{"compound": "diamond cubic Si", "system": "gold substitutional adjacent to hydrogen in an interstitial position, charge -1, spin 1/2, about C1 symmetry, nucleus: Si with 4 Si at 2.36 to 2.37 Å, 5.95 Å from the atom with the most spin", "method": "HSE06 hybrid DFT", "remark": "the isotropic part lacks core polarization", "weakest principal silicon-29 hyperfine coupling [MHz]": -13.0, "median-magnitude eigenvalue of A(²⁹Si) [MHz]": -14.4, "largest-magnitude principal component of A(²⁹Si) [MHz]": -25.9}
{"compound": "4H-SiC", "space_group": "P63mc", "system": "P on Si's site next to a vacancy of Si, 4H polytype, charge -1, spin 1, on the hexagonal site of Si and the quasi-cubic site of Si, about Cs symmetry, nucleus: Si with 4 C at 1.83 to 1.90 Å, 1.83 Å from the atom with the most spin, mean of 2 alike", "method": "HSE06 hybrid DFT", "remark": "the isotropic part lacks core polarization", "weakest principal silicon-29 hyperfine coupling [MHz]": 14.4, "median-magnitude eigenvalue of A(²⁹Si) [MHz]": 14.8, "largest-magnitude principal component of A(²⁹Si) [MHz]": 15.4}
{"compound": "beta-Si3N4", "system": "iron substitutional on silicon, charge -1, spin 5/2, about Cs symmetry, nucleus: Si with 4 N at 1.68 to 1.75 Å, 3.05 Å from the atom with the most spin, mean of 2 alike", "method": "HSE06 hybrid DFT", "remark": "the isotropic part lacks core polarization", "weakest principal silicon-29 hyperfine coupling [MHz]": -2.31, "median-magnitude eigenvalue of A(²⁹Si) [MHz]": -2.67, "largest-magnitude principal component of A(²⁹Si) [MHz]": -4.23}